Relaxed structures from a DFT study of a Si dangling bond (backed by three O) near the interface of SiO2 on the polar faces of 4H-SiC

They can include metastable forms and reference structures, such as a clean host or a free molecule. Learned potentials proposed many of the starting structures, and made any amorphous part.

A reaction's end (C91H10O63SSi120), relaxed in r2SCAN:
285
Lattice="11.0972 0 0 -0.4268 11.089 0 -0.8096 0.6209 25.9901" pbc="T T T"
C 4.06 4.626 0.508
C 4.931 1.626 0.643
C 3.168 7.621 0.621
C 7.957 1.036 0.731
C 0.967 5.297 0.719
C 6.154 6.856 0.693
C 8.273 9.021 0.695
C 10.847 0.108 0.755
C 1.884 2.378 0.753
C 10.01 3.047 0.777
C 7.03 3.885 0.772
C 9.179 6.063 0.812
C 0.181 8.285 0.795
C 5.301 9.81 0.776
C 2.314 10.557 0.75
Si 3.624 2.89 1.232
Si 2.75 5.848 1.164
Si 6.594 2.17 1.344
Si 5.737 5.125 1.292
Si 7.85 7.317 1.347
Si 4.874 8.08 1.327
Si 1.893 8.815 1.336
Si 7.031 10.316 1.263
Si 1.456 0.657 1.372
Si 0.602 3.574 1.375
Si 8.735 4.313 1.385
Si -0.228 6.582 1.429
Si 9.98 9.495 1.369
Si 4.031 11.037 1.357
Si 9.63 1.36 1.487
C 2.749 5.84 3.119
C 6.593 2.148 3.231
C 3.619 2.894 3.159
C 5.728 5.108 3.191
C 7.873 7.316 3.229
C 4.877 8.068 3.211
C 1.904 8.802 3.225
C 7.033 10.308 3.185
C 4.033 11.032 3.236
C 1.467 0.665 3.253
C 9.601 1.385 3.323
C 0.618 3.606 3.255
C 8.735 4.353 3.258
C -0.222 6.569 3.283
C 9.999 9.518 3.252
Si 5.309 3.383 3.839
Si 2.34 4.122 3.816
Si 4.447 6.338 3.819
Si 1.496 7.069 3.846
Si 6.59 8.568 3.832
Si 6.17 0.426 3.856
Si 3.184 1.175 3.852
Si 0.209 1.893 3.914
Si 8.298 2.629 3.885
Si 10.445 4.841 3.886
Si 7.438 5.591 3.851
Si 9.581 7.802 3.883
Si 3.606 9.303 3.86
Si 0.618 10.023 3.874
Si 8.725 10.748 3.892
C 6.171 0.416 5.75
C 5.314 3.38 5.74
C 2.344 4.124 5.729
C 7.443 5.595 5.743
C 4.455 6.342 5.724
C 1.494 7.072 5.743
C 6.591 8.564 5.732
C 3.185 1.171 5.756
C 0.202 1.896 5.79
C 8.298 2.63 5.766
C 10.444 4.848 5.766
C 9.586 7.806 5.766
C 3.608 9.303 5.755
C 0.623 10.028 5.77
C 8.725 10.754 5.774
Si 1.482 0.668 6.401
Si 9.58 1.395 6.384
Si 6.587 2.137 6.376
Si 3.614 2.892 6.384
Si 0.641 3.628 6.379
Si 8.729 4.36 6.371
Si 5.73 5.11 6.359
Si 2.764 5.843 6.38
Si -0.215 6.578 6.369
Si 7.866 7.327 6.361
Si 4.886 8.066 6.369
Si 1.909 8.797 6.387
Si 10.011 9.531 6.396
Si 7.016 10.277 6.393
Si 4.038 11.025 6.388
C 8.734 4.36 8.248
C 5.729 5.114 8.244
C -0.209 6.584 8.246
C 7.865 7.335 8.238
C 1.482 0.673 8.29
C 9.58 1.394 8.257
C 6.584 2.13 8.26
C 3.616 2.889 8.284
C 0.647 3.63 8.258
C 2.762 5.844 8.279
C 4.889 8.066 8.265
C 1.91 8.799 8.278
C 10.014 9.538 8.281
C 7.017 10.283 8.285
C 4.038 11.024 8.286
Si 6.996 3.862 8.84
Si 9.165 6.117 8.829
Si 7.877 0.921 8.917
Si 4.885 1.655 8.941
Si 1.913 2.404 8.927
Si 10.042 3.11 8.853
Si 4.037 4.612 8.921
Si 1.056 5.349 8.912
Si 6.167 6.834 8.891
Si 3.192 7.568 8.918
Si 0.201 8.304 8.902
Si 8.299 9.049 8.905
Si 5.312 9.787 8.923
Si 2.334 10.526 8.916
Si -0.661 11.269 8.909
C 10.055 3.1 10.714
C 6.989 3.854 10.692
C 9.167 6.125 10.679
C 7.882 0.927 10.829
C 1.913 2.415 10.835
C 4.042 4.615 10.83
C 1.057 5.347 10.823
C 6.17 6.834 10.789
C 3.197 7.572 10.826
C 0.197 8.3 10.792
C 8.299 9.05 10.801
C 5.313 9.788 10.828
C 2.33 10.528 10.804
C -0.663 11.28 10.801
C 4.883 1.656 10.871
Si 8.736 4.36 11.11
Si 1.477 0.68 11.415
Si 5.775 5.098 11.399
Si -0.252 6.566 11.403
Si 7.886 7.304 11.396
Si 1.9 8.804 11.423
Si 10.018 9.548 11.401
Si 7.024 10.284 11.447
Si 9.591 1.431 11.457
Si 6.61 2.17 11.456
Si 3.606 2.908 11.51
Si 0.608 3.627 11.463
Si 2.768 5.848 11.465
Si 4.907 8.064 11.471
Si 4.025 11.003 11.481
C 8.744 4.346 12.834
C 1.483 0.683 13.272
C 5.821 5.088 13.282
C -0.277 6.539 13.305
C 7.907 7.278 13.293
C 1.882 8.802 13.297
C 10.022 9.566 13.27
C 7.025 10.287 13.339
C 9.59 1.459 13.436
C 6.625 2.185 13.388
C 0.569 3.631 13.416
C 2.788 5.865 13.374
C 4.927 8.06 13.417
C 4.023 10.986 13.401
C 3.589 2.93 13.481
Si 7.642 5.445 13.81
Si 8.361 2.886 13.891
Si 10.201 4.799 13.862
Si 4.559 6.304 13.939
Si 1.426 7.08 13.91
Si 9.604 7.821 13.852
Si 0.623 10.051 13.893
Si 8.736 10.785 13.936
Si 6.17 0.438 13.966
Si 3.17 1.153 13.971
Si 0.231 1.88 14
Si 5.358 3.421 13.98
Si 6.672 8.534 13.979
Si 3.561 9.221 14.034
Si 2.245 4.204 14.063
C 8.725 4.415 15.159
H 1.266 7.159 15.357
O 9.557 7.953 15.482
O 0.676 10.218 15.541
O 6.034 0.467 15.579
O 2.968 1.03 15.603
O 5.547 3.638 15.614
O 4.795 6.165 15.572
O 7.011 8.573 15.612
O 3.326 8.941 15.647
O 8.748 10.532 15.57
O 0.438 1.666 15.662
O 1.96 4.498 15.676
Si 8.514 9.02 16.14
Si 1.54 0.55 16.229
H 8.707 4.453 16.245
Si 5.176 4.914 16.544
Si 6.228 0.774 17.138
H 10.397 1.71 17.079
Si 2.391 5.124 17.123
O 2.478 6.743 17.116
Si 3.098 8.25 17.112
O 7.443 1.826 17.291
O 3.862 4.517 17.39
O 6.224 5.325 17.707
O 8.83 8.964 17.699
O 4.892 1.445 17.782
O 4.573 8.224 17.76
O 6.141 10.431 17.824
O 1.232 11.513 17.829
O 10.002 1.474 17.931
O 2.107 9.118 18.054
Si 8.612 2.138 18.364
O 1.497 4.57 18.358
O 8.772 3.757 18.492
Si 5.62 9.107 18.606
O 8.929 6.463 18.67
H 0.431 7.282 18.822
Si 8.428 7.988 18.921
Si 1.489 10.33 18.936
O 6.825 8.115 19
Si 4.541 2.22 19.167
O 2.972 2.582 19.279
Si 5.901 5.041 19.304
O 5.467 3.496 19.427
Si 8.736 5.057 19.461
H 0.533 7.029 19.51
O 0.073 10.037 19.646
O 8.142 1.432 19.747
Si 1.843 3.658 19.671
O 4.906 9.633 19.938
O 7.276 5.154 20.147
O 0.482 2.939 20.194
S 4.519 6.377 20.153
O 2.517 10.659 20.165
O 4.942 1.201 20.347
O 9.083 8.558 20.269
O 9.836 4.864 20.621
Si 4.064 10.778 20.671
Si -0.992 9.685 20.807
O 2.353 4.529 20.961
Si 8.642 1.139 21.253
Si -0.549 3.568 21.293
H 4.633 5.726 21.325
O 9.242 10.969 21.294
O 9.462 2.465 21.714
O 1.035 6.644 21.793
O -0.207 9.016 22.061
O 7.329 0.894 22.187
Si 1.589 5.18 22.23
O 4.509 10.633 22.224
O 0.333 4.168 22.538
Si 0.19 7.628 22.763
Si 5.609 11.497 23.06
O 9.946 6.808 23.207
O 2.489 5.451 23.549
O 5.208 1.547 23.821
O 1.14 7.912 24.05
O 8.812 4.463 24.099
O 4.143 3.695 24.232
O 9.754 2.031 24.31
O 5.055 5.993 24.295
O 3.932 8.189 24.263
O 6.672 8.239 24.272
O 2.379 10.118 24.328
O 8.707 10.371 24.327
O 6.158 10.645 24.307
O -0.005 11.243 24.324
O 2.616 1.591 24.365
Si 9.575 5.878 24.47
Si 3.671 5.158 24.622
Si 4.078 2.195 24.748
Si 5.312 7.512 24.814
Si 2.437 8.564 24.763
Si 7.315 9.662 24.831
Si 1.494 11.323 24.898
Si 9.627 11.626 24.88
Si 8.788 3.121 25.04
O 7.435 2.141 25.321
O -0.105 5.662 25.279
O 8.538 6.766 25.354
H 0.994 3.01 25.648
H 6.252 4.494 25.668
H -0.649 8.859 25.69
H 4.458 10.443 25.674

A reaction's end (C91H10O63SSi120), relaxed in HSE06:
285
Lattice="11.0972 0 0 -0.4268 11.089 0 -0.8096 0.6209 25.9901" pbc="T T T"
C 4.056 4.627 0.524
C 3.159 7.621 0.641
C 7.958 1.043 0.747
C 4.933 1.627 0.662
C 0.961 5.296 0.735
C 6.154 6.856 0.729
C 8.269 9.026 0.719
C 10.846 0.111 0.78
C 1.883 2.378 0.774
C 10.008 3.048 0.804
C 7.028 3.887 0.794
C 9.177 6.063 0.828
C 0.177 8.286 0.817
C 5.301 9.812 0.793
C 2.313 10.559 0.771
Si 3.625 2.891 1.248
Si 2.745 5.847 1.182
Si 5.732 5.123 1.311
Si 4.869 8.082 1.344
Si 7.029 10.323 1.283
Si 1.455 0.659 1.393
Si 6.593 2.172 1.367
Si 0.602 3.575 1.397
Si 8.732 4.315 1.408
Si 7.85 7.318 1.37
Si 1.889 8.817 1.356
Si 9.977 9.497 1.389
Si 4.03 11.039 1.373
Si 9.629 1.362 1.511
Si -0.231 6.581 1.45
C 2.747 5.84 3.132
C 6.591 2.149 3.249
C 3.618 2.894 3.172
C 5.724 5.108 3.208
C 7.873 7.317 3.248
C 4.873 8.07 3.226
C 1.901 8.803 3.241
C 7.031 10.31 3.2
C 1.466 0.665 3.27
C 9.599 1.385 3.344
C 0.616 3.606 3.273
C 8.732 4.353 3.276
C -0.225 6.569 3.3
C 9.997 9.519 3.268
C 4.032 11.033 3.25
Si 2.339 4.123 3.827
Si 4.444 6.339 3.829
Si 6.588 8.57 3.842
Si 6.168 0.426 3.868
Si 3.182 1.176 3.863
Si 0.208 1.893 3.928
Si 8.295 2.63 3.899
Si 5.306 3.384 3.852
Si 10.443 4.841 3.899
Si 7.434 5.592 3.863
Si 1.495 7.07 3.857
Si 9.579 7.802 3.897
Si 3.603 9.305 3.872
Si 0.616 10.024 3.887
Si 8.723 10.748 3.906
C 5.311 3.379 5.748
C 2.343 4.124 5.736
C 4.452 6.342 5.73
C 1.494 7.072 5.75
C 6.588 8.565 5.739
C 6.168 0.415 5.757
C 3.183 1.171 5.763
C 0.2 1.896 5.799
C 8.296 2.63 5.776
C 10.443 4.848 5.774
C 7.441 5.594 5.751
C 9.584 7.806 5.775
C 3.606 9.303 5.763
C 0.62 10.028 5.778
C 8.723 10.752 5.783
Si 1.481 0.667 6.405
Si 9.578 1.394 6.387
Si 6.584 2.136 6.379
Si 3.612 2.891 6.388
Si 0.64 3.628 6.382
Si 8.727 4.36 6.374
Si 5.728 5.11 6.361
Si 2.762 5.843 6.383
Si -0.216 6.577 6.372
Si 7.863 7.327 6.363
Si 4.883 8.066 6.371
Si 1.907 8.797 6.39
Si 10.01 9.53 6.401
Si 7.014 10.276 6.397
Si 4.036 11.025 6.391
C 8.733 4.359 8.249
C 5.727 5.114 8.241
C -0.209 6.583 8.245
C 7.863 7.335 8.236
C 1.48 0.671 8.292
C 9.578 1.392 8.257
C 6.582 2.127 8.258
C 3.614 2.887 8.284
C 0.647 3.629 8.257
C 2.76 5.843 8.278
C 4.887 8.065 8.264
C 1.908 8.798 8.278
C 10.013 9.537 8.283
C 7.015 10.281 8.286
C 4.035 11.022 8.285
Si 10.043 3.107 8.847
Si 6.993 3.86 8.831
Si 9.165 6.117 8.822
Si 7.876 0.919 8.913
Si 4.883 1.653 8.937
Si 1.911 2.403 8.923
Si 4.035 4.61 8.915
Si 1.055 5.347 8.909
Si 6.165 6.833 8.885
Si 3.19 7.567 8.914
Si 0.2 8.302 8.9
Si 8.298 9.048 8.901
Si 5.31 9.786 8.919
Si 2.333 10.524 8.913
Si -0.662 11.268 8.907
C 10.057 3.095 10.705
C 6.987 3.852 10.677
C 9.167 6.124 10.667
C 7.881 0.925 10.819
C 1.91 2.412 10.826
C 4.041 4.611 10.818
C 1.055 5.344 10.816
C 6.169 6.833 10.778
C 3.196 7.57 10.817
C 0.197 8.297 10.788
C 8.297 9.048 10.793
C 5.312 9.787 10.82
C 2.329 10.526 10.799
C -0.666 11.277 10.795
C 4.882 1.653 10.861
Si 8.736 4.357 11.085
Si 1.474 0.678 11.403
Si 9.59 1.428 11.449
Si 6.609 2.169 11.438
Si 5.775 5.095 11.38
Si 2.768 5.846 11.449
Si -0.254 6.563 11.392
Si 7.886 7.301 11.38
Si 1.9 8.801 11.415
Si 10.016 9.545 11.39
Si 7.022 10.283 11.435
Si 3.603 2.904 11.494
Si 0.607 3.624 11.454
Si 4.905 8.063 11.457
Si 4.023 11.001 11.471
C 8.745 4.342 12.807
C 1.479 0.681 13.259
C 5.822 5.084 13.257
C -0.279 6.533 13.291
C 7.906 7.27 13.271
C 1.883 8.799 13.289
C 10.02 9.561 13.256
C 7.021 10.285 13.324
C 9.586 1.455 13.424
C 6.626 2.185 13.359
C 0.568 3.629 13.407
C 2.79 5.862 13.351
C 4.925 8.059 13.395
C 4.021 10.984 13.389
C 3.585 2.924 13.452
Si 10.197 4.795 13.838
Si 7.643 5.439 13.781
Si 9.601 7.816 13.834
Si 6.169 0.443 13.945
Si 8.359 2.885 13.863
Si 5.352 3.415 13.942
Si 4.562 6.302 13.908
Si 1.427 7.073 13.889
Si 0.622 10.049 13.877
Si 8.732 10.777 13.922
Si 3.165 1.15 13.954
Si 0.228 1.876 13.987
Si 2.252 4.2 14.037
Si 6.671 8.527 13.95
Si 3.564 9.22 14.021
C 8.721 4.408 15.123
H 1.272 7.144 15.338
O 4.811 6.169 15.535
O 9.549 7.944 15.461
O 0.677 10.217 15.52
O 6.031 0.52 15.553
O 2.957 1.034 15.585
O 0.43 1.659 15.647
O 5.511 3.622 15.572
O 7.005 8.551 15.578
O 3.352 8.953 15.643
O 8.739 10.513 15.551
O 2.004 4.495 15.654
Si 8.498 9.001 16.115
Si 1.533 0.547 16.21
H 8.701 4.448 16.208
Si 5.201 4.914 16.492
Si 6.251 0.754 17.119
H 10.39 1.741 17.078
Si 2.422 5.148 17.085
O 2.49 6.762 17.08
Si 3.09 8.27 17.102
O 7.444 1.819 17.306
O 3.901 4.579 17.387
O 6.306 5.272 17.607
O 8.789 8.93 17.677
O 6.216 10.376 17.695
O 4.915 1.342 17.834
O 4.528 8.259 17.834
O 1.224 11.495 17.81
O 10.003 1.513 17.932
O 2.053 9.088 18.034
O 1.523 4.628 18.325
Si 8.608 2.148 18.377
O 8.744 3.766 18.515
Si 5.657 9.138 18.569
O 8.966 6.466 18.701
Si 8.414 7.976 18.918
Si 1.491 10.32 18.922
O 6.8 8.082 19.014
Si 4.548 2.209 19.162
O 2.992 2.633 19.21
Si 5.906 5.009 19.194
O 5.524 3.456 19.338
Si 8.712 5.063 19.483
Si 1.88 3.713 19.631
H 4.841 5.883 19.652
O 0.097 10.025 19.671
O 8.162 1.433 19.762
O 5.057 9.818 19.88
O 0.518 3.004 20.144
O 7.226 5.221 20.105
O 2.563 10.645 20.106
H 3.477 7.35 20.174
O 9.074 8.575 20.248
O 4.863 1.274 20.427
O 9.784 4.84 20.659
Si 4.085 10.809 20.674
Si -0.989 9.674 20.813
O 2.422 4.616 20.888
Si 8.671 1.138 21.262
Si -0.513 3.569 21.274
H 4.968 7.769 21.345
O 9.244 10.95 21.299
S 3.643 7.63 21.47
O 9.543 2.43 21.707
O 0.981 6.619 21.78
O -0.23 8.989 22.07
O 7.358 0.925 22.204
Si 1.643 5.193 22.196
O 4.555 10.647 22.217
O 0.411 4.145 22.487
Si 0.181 7.608 22.776
Si 5.635 11.519 23.066
O 9.941 6.802 23.246
O 2.475 5.417 23.566
O 5.218 1.549 23.838
O 1.16 7.894 24.04
O 8.815 4.459 24.131
O 9.734 2.027 24.335
O 4.163 3.698 24.26
O 5.041 6.01 24.328
O 3.946 8.226 24.334
O 6.668 8.245 24.309
O 2.355 10.115 24.346
O 6.18 10.656 24.307
O 2.631 1.588 24.387
O 8.718 10.365 24.366
O -0.006 11.269 24.35
Si 9.569 5.874 24.504
Si 3.668 5.157 24.631
Si 4.09 2.197 24.765
Si 2.429 8.566 24.783
Si 5.313 7.517 24.861
Si 7.316 9.669 24.856
Si 1.493 11.331 24.92
Si 9.625 11.63 24.908
Si 8.783 3.119 25.072
O -0.117 5.668 25.317
O 7.431 2.146 25.363
O 8.529 6.754 25.386
H 0.993 3.009 25.67
H 6.247 4.495 25.69
H -0.653 8.863 25.713
H 4.461 10.444 25.691

A reaction's end (C91H10O63SSi120), relaxed in HSE06:
285
Lattice="11.0972 0 0 -0.4268 11.089 0 -0.8096 0.6209 25.9901" pbc="T T T"
C 4.055 4.627 0.521
C 3.163 7.622 0.637
C 7.959 1.044 0.743
C 4.933 1.628 0.659
C 0.962 5.298 0.731
C 6.149 6.858 0.711
C 8.268 9.028 0.71
C 10.846 0.112 0.777
C 1.883 2.379 0.772
C 10.009 3.049 0.802
C 7.028 3.888 0.789
C 9.178 6.066 0.818
C 0.178 8.288 0.814
C 5.301 9.814 0.79
C 2.313 10.56 0.77
Si 3.624 2.891 1.246
Si 2.746 5.849 1.179
Si 5.732 5.126 1.306
Si 4.87 8.083 1.341
Si 7.029 10.324 1.28
Si 1.455 0.66 1.392
Si 6.593 2.173 1.363
Si 0.602 3.576 1.396
Si 8.733 4.317 1.402
Si -0.231 6.583 1.446
Si 7.847 7.319 1.358
Si 1.89 8.817 1.353
Si 9.976 9.498 1.385
Si 4.03 11.039 1.372
Si 9.629 1.363 1.509
C 2.747 5.841 3.129
C 6.591 2.15 3.246
C 3.619 2.895 3.17
C 5.725 5.11 3.203
C 7.872 7.318 3.239
C 4.874 8.071 3.222
C 1.902 8.804 3.239
C 7.031 10.312 3.197
C 4.032 11.034 3.248
C 1.466 0.666 3.269
C 9.599 1.387 3.341
C 0.617 3.607 3.271
C 8.733 4.356 3.271
C -0.224 6.57 3.297
C 9.996 9.52 3.265
Si 5.307 3.386 3.849
Si 2.339 4.124 3.826
Si 4.445 6.34 3.827
Si 6.588 8.571 3.839
Si 6.169 0.427 3.867
Si 3.183 1.177 3.863
Si 0.208 1.894 3.927
Si 8.296 2.632 3.896
Si 10.443 4.843 3.897
Si 7.435 5.594 3.859
Si 1.495 7.071 3.855
Si 9.578 7.803 3.892
Si 3.604 9.306 3.87
Si 0.616 10.024 3.885
Si 8.723 10.749 3.904
C 5.312 3.381 5.746
C 2.344 4.125 5.735
C 7.441 5.596 5.748
C 4.452 6.343 5.729
C 1.494 7.073 5.748
C 6.589 8.566 5.736
C 6.169 0.417 5.756
C 3.184 1.173 5.762
C 0.201 1.897 5.798
C 8.296 2.632 5.774
C 10.443 4.849 5.773
C 9.584 7.807 5.772
C 3.607 9.304 5.761
C 0.621 10.029 5.777
C 8.723 10.754 5.781
Si 1.482 0.668 6.404
Si 9.578 1.395 6.386
Si 6.585 2.137 6.379
Si 3.613 2.893 6.388
Si 0.641 3.629 6.381
Si 8.727 4.361 6.374
Si 5.728 5.112 6.361
Si 2.763 5.844 6.383
Si -0.216 6.578 6.371
Si 7.863 7.328 6.362
Si 4.884 8.067 6.371
Si 1.908 8.798 6.39
Si 10.01 9.531 6.4
Si 7.014 10.278 6.397
Si 4.037 11.027 6.392
C 8.732 4.36 8.249
C 5.727 5.115 8.242
C -0.209 6.584 8.244
C 7.863 7.336 8.236
C 1.481 0.673 8.291
C 9.578 1.393 8.256
C 6.582 2.129 8.259
C 3.615 2.888 8.285
C 0.647 3.631 8.257
C 2.761 5.844 8.279
C 4.888 8.067 8.264
C 1.909 8.799 8.278
C 10.013 9.538 8.281
C 7.015 10.283 8.286
C 4.036 11.024 8.286
Si 10.042 3.108 8.847
Si 6.993 3.861 8.834
Si 9.165 6.119 8.822
Si 7.876 0.921 8.915
Si 4.884 1.655 8.94
Si 1.913 2.404 8.924
Si 4.036 4.611 8.918
Si 1.056 5.349 8.909
Si 6.166 6.834 8.887
Si 3.191 7.568 8.915
Si 0.2 8.303 8.898
Si 8.298 9.049 8.901
Si 5.31 9.787 8.921
Si 2.334 10.525 8.914
Si -0.662 11.269 8.906
C 10.056 3.097 10.705
C 6.986 3.853 10.682
C 9.166 6.125 10.668
C 7.881 0.927 10.822
C 1.912 2.414 10.828
C 4.042 4.613 10.823
C 1.056 5.345 10.815
C 6.169 6.834 10.781
C 3.197 7.571 10.819
C 0.197 8.298 10.785
C 8.298 9.05 10.793
C 5.312 9.787 10.822
C 2.33 10.528 10.799
C -0.665 11.279 10.794
C 4.882 1.655 10.866
Si 8.736 4.359 11.086
Si 1.476 0.679 11.403
Si 9.59 1.43 11.449
Si 6.609 2.17 11.447
Si 5.775 5.097 11.387
Si -0.253 6.564 11.391
Si 7.886 7.303 11.383
Si 1.899 8.802 11.413
Si 10.017 9.547 11.388
Si 7.022 10.284 11.437
Si 3.605 2.907 11.503
Si 0.607 3.625 11.454
Si 2.768 5.847 11.454
Si 4.906 8.063 11.462
Si 4.024 11.002 11.475
C 8.744 4.343 12.809
C 1.481 0.682 13.259
C 5.823 5.087 13.266
C -0.278 6.534 13.288
C 7.907 7.272 13.275
C 1.881 8.799 13.284
C 10.021 9.562 13.253
C 7.023 10.286 13.325
C 9.587 1.457 13.422
C 6.626 2.185 13.374
C 0.567 3.629 13.403
C 2.789 5.863 13.358
C 4.927 8.058 13.403
C 4.022 10.984 13.394
C 3.588 2.929 13.469
Si 10.198 4.796 13.837
Si 7.645 5.44 13.786
Si 9.604 7.817 13.83
Si 8.361 2.886 13.867
Si 4.561 6.302 13.922
Si 1.426 7.076 13.891
Si 0.622 10.05 13.875
Si 8.735 10.78 13.919
Si 6.171 0.439 13.955
Si 3.166 1.151 13.957
Si 0.229 1.877 13.985
Si 5.359 3.422 13.964
Si 2.243 4.204 14.047
Si 6.674 8.531 13.959
Si 3.559 9.218 14.022
C 8.726 4.411 15.124
H 1.267 7.151 15.339
O 9.559 7.944 15.458
O 0.673 10.216 15.518
O 8.75 10.518 15.548
O 6.044 0.478 15.568
O 2.958 1.027 15.586
O 0.433 1.66 15.644
O 5.547 3.645 15.594
O 4.797 6.163 15.551
O 7.016 8.564 15.587
O 3.323 8.934 15.633
O 1.958 4.502 15.657
Si 8.515 9.007 16.114
Si 1.533 0.545 16.209
H 8.712 4.448 16.209
Si 5.173 4.916 16.525
Si 6.222 0.775 17.129
H 10.394 1.727 17.063
Si 2.389 5.127 17.102
O 2.473 6.744 17.093
Si 3.088 8.251 17.099
O 7.442 1.814 17.3
O 3.859 4.524 17.368
O 6.214 5.321 17.694
O 8.825 8.942 17.672
O 4.89 1.455 17.764
O 4.554 8.237 17.762
O 6.115 10.432 17.815
O 1.224 11.498 17.808
O 10.005 1.494 17.915
O 2.088 9.109 18.036
O 1.503 4.576 18.341
Si 8.615 2.141 18.36
O 8.763 3.76 18.478
Si 5.61 9.11 18.603
O 8.922 6.46 18.678
H 0.442 7.241 18.825
Si 8.421 7.986 18.906
Si 1.484 10.323 18.921
O 6.821 8.123 18.985
Si 4.531 2.223 19.148
O 2.965 2.587 19.264
Si 5.891 5.038 19.288
O 5.451 3.499 19.413
Si 8.724 5.049 19.457
H 0.556 7.023 19.524
Si 1.845 3.669 19.657
O 0.08 10.038 19.654
O 8.167 1.44 19.75
O 4.916 9.634 19.946
O 7.263 5.143 20.134
S 4.528 6.381 20.149
O 2.525 10.651 20.138
O 0.485 2.954 20.177
O 9.081 8.565 20.245
O 4.932 1.202 20.323
O 9.813 4.842 20.623
Si 4.065 10.782 20.659
Si -0.993 9.676 20.803
O 2.355 4.539 20.945
Si 8.652 1.133 21.254
Si -0.544 3.561 21.286
H 4.699 5.775 21.336
O 9.236 10.953 21.294
O 9.492 2.442 21.722
O 1.038 6.637 21.805
O -0.22 8.994 22.056
O 7.33 0.901 22.179
Si 1.597 5.173 22.225
O 4.507 10.657 22.213
O 0.344 4.16 22.523
Si 0.191 7.619 22.772
Si 5.612 11.506 23.054
O 9.956 6.798 23.232
O 2.495 5.429 23.548
O 5.214 1.549 23.832
O 8.812 4.463 24.132
O 1.146 7.913 24.051
O 9.743 2.032 24.336
O 4.156 3.695 24.255
O 5.045 6.002 24.311
O 3.928 8.198 24.286
O 6.667 8.242 24.302
O 2.367 10.12 24.349
O 6.163 10.646 24.293
O -0.007 11.26 24.35
O 2.625 1.59 24.386
O 8.707 10.375 24.358
Si 9.577 5.876 24.495
Si 3.669 5.156 24.633
Si 4.086 2.195 24.763
Si 5.304 7.517 24.835
Si 2.432 8.568 24.779
Si 7.309 9.67 24.846
Si 1.492 11.33 24.919
Si 9.624 11.631 24.905
Si 8.786 3.121 25.069
O -0.11 5.666 25.311
O 7.435 2.145 25.358
O 8.543 6.764 25.378
H 0.992 3.008 25.668
H 6.248 4.496 25.685
H -0.651 8.863 25.71
H 4.462 10.447 25.688
